1. creedite (Ca3Al2(SO4)(OH)2F8·2H2O): DFT-r2SCAN mean Bader basin volume (Ca) 11.6 Å³, mean Bader basin volume (Al) 3.0 Å³, mean Bader basin volume (H) 1.8 Å³, mean Bader basin volume (S) 3.5 Å³, mean Bader basin volume (O) 15.8 Å³, mean Bader basin volume (F) 14.1 Å³
2. Cu1 In1 Ti2 (No. 139): DFT-r2SCAN mean Bader basin volume (Ti) 14.2 Å³, mean Bader basin volume (Cu) 15.7 Å³, mean Bader basin volume (In) 22.4 Å³